r2SCAN+rVV10 run on HfAg3 in Pm-3m finished: incompressibility = 122 GPa
SevenNet-0 (machine-learned potential) run on copper zinc oxide (CuZnO2) in #156 finished: incompressibility = 123 GPa